Task: estimate the SOGGA11 result for a F(O) center (6-fold site) in BaTi2Nb2O6 [No. 65] (1 in 18) (remark: doubtful: it includes the strain energy of another functional's geometry).
Answer: substitution energy -0.44 eV

Q: What does DFT-PBEsol give for a Sb(Sn) center (12-fold site) in Mn3Sn2Se2 [No. 166] (1 in 8)?
A: The substitution energy is 0.29 eV.